DFT results

Hg2PoSe in Cmmm, (110) surface by r²SCAN+rVV10 → surface energy 0.14 J/m²
(0001)-oriented SrAlSi surface in #187 by r2SCAN → surface energy 0.90 J/m²